{"formula": "N on C's site with added H near the interface of SiO2 on 4H-SiC(11-20)", "case": "2.4 Å on the 4H-SiC side of interface 1", "xc": "r2SCAN", "remark": "one site in one model; a metastable level in HSE06; the passivant doesn't stay bonded at the defect; its depth differs with its charge; the same calculation in HSE06 missed its lab check", "(+2/+1) charge transition level above the VBM of 4H-SiC [eV]": 0.07}